Task: estimate the SOGGA result for substitutional Ni on the Pd site in HfZr2Pd (space group P4/mmm, No. 123) (1 in 8) (remark: doubtful: it includes the strain energy of another functional's geometry).
Answer: substitutional energy 0.7 eV